Computed values

According to r²SCAN+D3(BJ), ordered Cs0.25K0.75I (Pm-3m) (remark: doubtful: it includes the strain energy of another functional's geometry) has an E_mix (ref. KI and CsI, both Fm-3m) of 32.06 meV/atom.